Calculated properties

the gas-phase dissociation HfCpBr3 → HfCpBr2 + Br was studied in PBE0-D3(BJ)//ωB97X-D3(BJ) (remark: not checked against measurements), where its bond dissociation energy at 0 K equals 4.32 eV.

Within detailed balance with unit sticking on optB88-vdW//rev-vdW-DF2, Al(EtCp)(CH3)2 adsorbed on Al/Co-terminated CoAl(110) (remark: the same calculation in rev-vdW-DF2 missed its lab check on binding energies; some starts fell apart, so it may be short-lived) is found to have a log10 of the desorption rate constant in s⁻¹ (200 °C) of -4.4, a log10 of the desorption rate constant in s⁻¹ (300 °C) of 0.1 and a log10 of the desorption rate constant in s⁻¹ (400 °C) of 3.2.

boron-doped wurtzite GaN (4.17% of cation sites) ((0001) film, equibiaxial strain +1%, one SQS realization (Ga₄₆B₂N₄₈), single polarization domain) was studied in DFT (r2SCAN) (remark: the same calculation in r2SCAN+rVV10 missed its lab check), where its piezoelectric constant d33,f of a clamped film (along its normal) equals 2.05 pm/V.

Within DFT (r2SCAN), carbon interstitial in an asymmetric Σ27 CSL boundary of fcc copper, misorientation angle 35.4°, boundary planes (1 -4 1)/(-11 -4 5) (site ranked 22 of 65 by stability with a machine-learned interatomic potential (1 = most stable), 1.23 solute atoms/nm²) is found to have a shortest C-Cu distance of 1.91 Å, a Bader charge of the C solute of -1.01 e and a Voronoi volume of the C solute of 7.8 Å³.

The band of the antisymmetric C-H stretch of CH3 bonded to Al (4 modes per cell) at the reacting site after the step Si-H* + AlMe3 → Si-AlMe2* + CH4 on Si(100)-(2×1), with one H on each dimer atom (1.2 nm² cell) was studied in rev-vdW-DF2 (remark: not checked against measurements; the product may have lower forms), where its infrared intensity (per cell, field normal to the surface) equals 11 km/mol.

Within DFT (LDA), polar orthorhombic (Pca21) HfO₂ with B on 6.25% of the cation sites and compensating vacancies on 1.56% of the O sites (σ = 0, Hf₃₀B₂O₆₃ SQS (one configuration), homogeneous P reversal through Pbcm, O anions traversing the metal planes) (remark: not checked against measurements) is found to have a switching barrier of 217.2 meV per formula unit, an energy of the reversed state relative to the start, with the dopants left in place of 17.9 meV per formula unit and a spontaneous polarization (half the charge switched along c) of 72.7 μC/cm².

the third transition state in the aqueous cleavage of the Si-Si bond of SiH2(OH)-SiH2SiH3 (a cluster model of silicon) by F⁻ (3 further explicit waters, etchant at 1 mol/L, associative path; at this point: H transfer) was studied in ωB97M-V/SMD//B3LYP-D4, where its intrinsic atomic orbital charge on the central Si equals 1.43 e and its intrinsic atomic orbital charge on the leaving Si equals -0.19 e.

an isolated pair of neutral K and Pt atoms (lowest electronic state found, relative to the separate atoms) was studied in scalar-relativistic CCSD(T) (remark: not checked against measurements; lacks spin-orbit coupling, which matters here), where its interaction energy (1 Å apart) equals 145.2 eV, its interaction energy (1.1 Å apart) equals 91.56 eV, its interaction energy (1.2 Å apart) equals 58.07 eV, its interaction energy (1.3 Å apart) equals 36.53 eV, its interaction energy (1.4 Å apart) equals 22.55 eV and its interaction energy (1.5 Å apart) equals 13.51 eV.

gaseous SiH3(Me-amd)⁻ (doublet, anion of: (N,N'-dimethylacetamidinato)silane) was studied in ωB97X-D3(BJ) (remark: the ion is at best metastable), where its zero-point energy equals 4.178 eV.

regular O atom near the a-SiO₂/a-InGaZnO₄ interface (1.2 Å into the amorphous InGaZnO4 from interface 2, total charge +1, reaction: O-H → H on another O, sought towards the channel's middle) was studied in r2SCAN + harmonic transition-state theory (remark: one path at one site in one model; only H's modes are counted; no tunnelling; not checked against measurements), where its kinetic isotope effect on the reverse rate, hydrogen over deuterium (at 125 °C) equals 3.7 and its kinetic isotope effect on the reverse rate, hydrogen over deuterium (at 400 °C) equals 2.3.

Within r2SCAN+rVV10, H2O adsorbed on a full inhibitor layer of bis(dimethylamino)dimethylsilane (bound by SiMe2(NMe2)2 + H* → SiC4H12N* + C2H7N; 3.1 per nm²) on OH-terminated amorphous Ta₂O₅ (4.7 OH nm⁻²) (simulation cell cross-section 1.27 nm²) (remark: one patch of a glass that a learned potential made; the slab has a lower form) is found to have a shortest distance from the molecule's O to the surface's Ta of 2.35 Å, a shortest distance from the molecule's H to the surface's O of 2.23 Å and a net Bader charge of the adsorbed molecule of 0.04 e.

Within r2SCAN ΔSCF on r2SCAN+rVV10 geometries, a C atom (bonded to 2 H and N) of gaseous N-methylmethanimine (MeNCH2) (molecule in isolation) is found to have a core-level C 1s binding energy (from the vacuum level, calibrated to one measured line) of 291.86 eV, a core-level C 1s binding-energy shift (relative to C bonded to 4 H in gaseous CH4) of 1.02 eV, an initial-state part of the C 1s shift (relative to C bonded to 4 H in gaseous CH4) of 1.62 eV and a final-state (screening) part of the C 1s shift (relative to C bonded to 4 H in gaseous CH4) of -0.60 eV.

A gallium dopant on a carbon site in zincblende SiC (charge state +2, 3 unpaired electrons, free-carrier scattering neglected) was studied in r2SCAN + T-matrix and Boltzmann transport (remark: this method missed its lab check on dopants that give free carriers; the defect's scattering is probably a little low; leaves out scattering by the defect's spin or reorientation; may not be converged in the phonon mesh), where its threshold defect concentration (lowering the lattice thermal conductivity at 300 K by 10%) equals 2.2e+18 cm⁻³ and its threshold defect concentration (lowering the lattice thermal conductivity at 300 K by 50%) equals 5.8e+19 cm⁻³.

An O atom (bonded to 1 In and 2 Ga at 1.83 to 2.12 Å) in amorphous In-Ga-Zn oxide (In:Ga:Zn = 3:2:1) (defect-free, quenched sample 1) was studied in HSE06 on r2SCAN geometries (remark: such values missed their lab check; a learned potential made the glass), where its quadrupole coupling C_Q of ¹⁷O equals 3.56 MHz.

the aluminum–platinum neutral-atom pair in isolation (for the lowest-energy unrestricted determinant found) was studied in scalar-relativistic r2SCAN, where its expectation value of S² (2 Å apart) equals 0.77.

A fluorine dopant on an oxygen site in A-La₂O₃ (charge 0, spin 1/2, on the O site with 6 La at a mean 2.73 Å, about C3v symmetry, nucleus: O with 4 La at 2.33 to 2.46 Å, 2.46 Å from the atom with the most spin, mean of 3 alike) was studied in r2SCAN on HSE06 geometries (remark: this charge is never the stable one; the defect's images may have set the spin's place; in a test radical the isotropic part was over 25% off the all-electron value), where its isotropic ¹⁷O hyperfine coupling a equals -3.96 MHz and its axial ¹⁷O hyperfine coupling b (A∥ = a + 2b) equals -3.54 MHz.